Calculated properties

vdW-DF3-opt2 run on Cs2HgSn3Se8 [P2_12_12_1] finished: E_f = -0.58 eV atom⁻¹
r2SCAN+rVV10 run on Sn4As3 [R-3m] finished: E_f = -0.09 eV atom⁻¹